Computed values

formula, symmetry, theory, remark, result
SrTeF6, C2/m, HSE06+BSE, -, binding energy of the lowest direct exciton 2.017 eV; energy of the lowest bright exciton 3.653 eV; refractive index at 589 nm with excitons 1.664
LiO₃Ta, Cmmm, r²SCAN, -, mean electron effective mass 0.53 m_e
Mn₅Ni, P6₃/mmc, GGA-PBEsol, -, volume 11.1 Å³/atom
As₂CrRu, Pmc2₁, HSE, doubtful: it includes the strain energy of another functional's geometry, formation energy -0.37 eV/atom